harmonic transition-state theory on RPBE//rev-vdW-DF2 predicts that SiH₃N(CH₃)₂* → SiH₂N(CH₃)₂* + H* on the Si-terminated C54-TiSi₂(111) surface has a log10(k1/s⁻¹), forward step, T = 200 °C of 13.0, a log10(k1/s⁻¹), forward step, T = 300 °C of 13.0, a log10(k1/s⁻¹), forward step, T = 400 °C of 13.0, a log10 of the reverse reaction rate per site in s⁻¹ at unit coverages and 300 °C of 9.1 and a log10 of the reaction probability per incident gas molecule at 300 °C of -5.3.

r2SCAN+rVV10 gives the reaction O-H* + ZrCp(NMe2)3 → O-Zr(C5H5)(NMe2)2* + HNMe2 (first ligand exchange) on amorphous Ta2O5 with 4.7 OH per nm² (1.27 nm² cell) (remark: not checked against measurements; one patch of a glass that a learned potential made) an E_ads before reaction (negative = bound) of -1.52 eV, a reaction energy after desorption of the gaseous product, relative to the separated reactants of -1.84 eV, an E_rxn at the most stable site found (separated products vs. separated reactants) of -1.99 eV, an E(adsorbed products) − E(separated reactants), before desorption of -2.84 eV and a product desorption energy of 1.01 eV.

ωB97X-D3(BJ) predicts that gaseous HfCl3(OtBu)⁺ (doublet, cation of: (tert-butoxo)trichlorohafnium) has a stockholder (Hirshfeld) charge on Hf of 0.77 e, a Hirshfeld atomic charge of each Cl of -0.11 e, an OtBu Hirshfeld charge of 0.57 e, a Hf Hirshfeld spin population of 0.02, a per-atom Cl Hirshfeld spin population of 0.00 and a Hirshfeld spin population on the tert-butoxide ligand of 0.96.

r2SCAN + transition-state theory with r2SCAN vibrations predicts that an adsorbed Ti atom on Si/Ti-terminated TiSi(010) (FeB type) (ideal cut) (remark: this method missed its lab check on pure metals' adatoms; its lowest form is Ti on Si's site plus Si adatom; uses lower magnetic states in which it wasn't relaxed; this ideal face wouldn't be stable in equilibrium) has a base-10 logarithm of the defect diffusion coefficient (cm²/s) across [001] at 300 °C of -14.6, a log10(δD_s / cm³ s⁻¹) at 100 °C across [001], stoichiometric crystal of -42.9, a log10(δD_s / cm³ s⁻¹) at 300 °C across [001], stoichiometric crystal of -30.8 and a log10(δD_s / cm³ s⁻¹) at 400 °C across [001], stoichiometric crystal of -27.5.

LAK on r2SCAN geometries gives an O atom (bonded to 2 In and 2 Zn at 1.91 to 2.28 Å) in a-In–Ga–Zn–O with cation ratio In:Ga:Zn = 4:2:3 (defect-free, quenched sample 5) (remark: such values missed their lab check; a learned potential made the glass) a ¹⁷O C_Q of 2.08 MHz.

TASK on r2SCAN geometries predicts that In-site-doped In₂O₃ (Ia-3) with [Si]/([Si] + [In]) = 3.12% (9.5×10²⁰ cm⁻³) (periodic array of neutral dopants, site beside 6 O, at the undoped r2SCAN lattice, site symmetry -3, no spin-orbit coupling) (remark: not checked against measurements; another form is close in energy, and other methods may prefer it) has an EF − EC (rigid-band approximation, undoped host at the same electron concentration) of 1.110 eV and a rigid-band density of states at the Fermi level of the undoped host at the same electron concentration of 1.6e+21 per eV per cm³.

LAK on r2SCAN geometries predicts that InP (F-43m) with Si on 3.12% of the In sites (6.1×10²⁰ cm⁻³) (periodic array of neutral dopants, at the undoped r2SCAN+rVV10 lattice, no spin-orbit coupling) (remark: the same calculation in HSE06 missed its lab check) has a calculated Eg(charged) − Eg(neutral) for the undoped host with as many extra electrons in jellium of -0.005 eV.

HISS predicts that Re on Hf's site in monoclinic HfO2 (P21/c) (net spin 2 μB at charge -1 and 3 μB at charge -2) (remark: a lower electronic state was found; one charge is never the lowest (negative U); the spin is unsure; such values missed their lab check) has a reorganization energy in charge state -1, from the optimized geometry of charge state -2 of 2.55 eV.

rev-vdW-DF2//r2SCAN+rVV10 predicts that the etch step *PtF4 + *F → PtF5(g) (the Pt is an adatom, and takes F from the terrace) on Pt(111) at a terrace loading of 3.7 F/nm² (1.07 nm² cell) (remark: not checked against measurements; its electronic state is in doubt; other bonds change too) has a forward activation energy of 1.08 eV and an Ea,rev (from the adsorbed products) of 1.05 eV.

ωB97M-V/SMD//B3LYP-D4 predicts that the third transition state in the aqueous cleavage of the Si-N bond of Si(NH2)(OH)2-NH2 (a cluster model of silicon nitride) by F⁻ (3 further explicit waters, etchant at 1 mol/L, associative path; at this point: H transfer) has a Wiberg index of the scissile Si–N bond to the leaving group of 0.35, a q_IAO(central Si) of 1.83 e and an IAO charge on the leaving N of -0.77 e.

DFT (r2SCAN) gives W diffusing interstitially in diamond-cubic Ge (path: the lowest for long-range travel, charge 0) (remark: a change of spin could lower the barrier; a rival form or path lies close; this method missed its lab check) a migration energy Em at ΔV/V0 = -1.5% (hydrostatic) of 0.744 eV, a migration energy Em at ΔV/V0 = +1.5% (hydrostatic) of 0.490 eV, a diffusion barrier with -2% equibiaxial strain applied in the (001) plane (most favourable orientation) of 0.805 eV, a diffusion barrier with +2% equibiaxial strain applied in the (001) plane (most favourable orientation) of 0.366 eV, an activation energy for migration in the most favorable orientation, uniaxially stressed along [110] to -1% strain of 0.630 eV and an activation energy for migration in the most favorable orientation, uniaxially stressed along [110] to +1% strain of 0.528 eV.

HSE06 on r2SCAN+rVV10 geometries gives the 180° DW on (101̄0) in wurtzite-type ZnS (the zigzag inversion boundary IDB*, at +4% biaxial strain across the polar axis) (remark: not checked against measurements) a wall energy of 96.4 mJ/m² and a domain-wall migration barrier per unit area of 185.8 mJ/m².